Computed values

Compound & Case & Theory & Remark & Electron affinity χ [eV] \\
\hline
CuGaBr$_4$ & 2D sheet, both in-plane lattice constants changed by +4% & HSE06 hybrid DFT & - & 4.49 \\
In$_2$GaS$_3$ & 2D sheet & DFT (PBEsol) & - & 4.31 \\
BiSbSe3 & sheet & PBE+D3(BJ) & doubtful & 4.89 \\
WCrO$_6$ & 2D sheet, keeping the WMoO$_6$ lattice & r2SCAN+rVV10 & doubtful & 8.31 \\
In$_2$SeS & 2D sheet, both in-plane lattice constants changed by +1.5% & HSE06@PBE & doubtful & 4.43 \\
Sb2SSeTe & sheet & HSE06@PBE & doubtful & 3.95 \\
InS & 2D sheet & DFT (PBE) & - & 4.66 \\
CdSiCl$_6$ & 2D sheet & SCAN & - & 3.68 \\
SnSb2Te4 & sheet, +0.75% biaxial strain in its plane & r2SCAN meta-GGA & - & 4.33 \\
InTe & sheet & DFT (PBE) & - & 4.03 \\
BiScSeTe2 & sheet, +4.8% uniaxial strain along a shortest lattice vector & DFT (PBEsol) & - & 4.83 \\
Bi$_2$Se$_2$Te & 2D sheet, both in-plane lattice constants changed by +1% & DFT (PBE) & - & 4.98 \\
SnS$_2$ & 2D sheet & DFT (PBE) & - & 5.26 \\
Ga$_3$Te$_2$Se & 2D sheet, both in-plane lattice constants changed by +4.5% & DFT (PBE) & doubtful & 4.29 \\
SnGeS$_2$Se$_2$ & 2D sheet, uniaxial strain ε$_{xx}$ = +2%, x ∥ shortest lattice vector & HSE06@PBE & - & 5.55 \\
Pb$_2$SSe & 2D sheet & r2SCAN meta-GGA & doubtful & 2.79 \\